Computed values

Ni14 Ta1 V1 [P4/mmm] / DFT (r2SCAN) / net moment: 0.29 μB per atom
Dy6 O12 Se1 [R3̄] / DFT (r2SCAN) (remark: 4f levels left out) / calculated band gap: 2.60 eV
Bi2 Pd4 Sb2 Zr3 [I4̄2m] / DFT (r2SCAN) / shear modulus: 42.4 GPa / Young's modulus: 112 GPa / Poisson ratio: 0.32 / density: 8.69 g/cm³ / hydrostatic bulk modulus: 105 GPa / universal anisotropy index: 0.15
Hf1 O6 Ru1 Sr2 [Fm3̄m] / DFT (r2SCAN) / unscreened plasma energy of free electrons: 2.34 eV / lowest plasmon: 1.11 eV / width of clear window above plasmon: 1.85 eV / sunlight absorbed by an opaque piece: 78 % / daylight through a 10 nm film: 95 % / mean interband ε2 from 800 to 2500 nm: 0.19
O5 Pb1 Si1 Zr1 [C2/c] / DFT (r2SCAN) / energy above hull: 37 meV/atom / cohesive energy: 6.27 eV/atom / density: 6.12 g/cm³ / formation energy with spin-orbit coupling: -2.805 eV/atom
C₇H₁₀O₄S₂ [Cc] / r2SCAN+rVV10 / nearest neighbours (C–H): 1.08 Å / nearest neighbours (C–O): 1.21 Å / nearest neighbours (C–C): 1.48 Å / nearest neighbours (O–S): 1.49 Å / nearest neighbours (C–S): 1.81 Å
Ga1 Ni1 Sb1 [F4̄3m] / DFT (r2SCAN) / band centre from the Fermi level (filled shells, Sb 5s): -10.11 eV / electrons per atom (filled shells, Sb 5p): 3.3 / band centre from the Fermi level (filled shells, Sb 5p): -4.34 eV
Na3Sc3UTe8 [R-3m] / r2SCAN+rVV10 / electrons per atom (filled shells, Te 5p): 4.7 / band centre from the valence band top (filled shells, Te 5p): -2.34 eV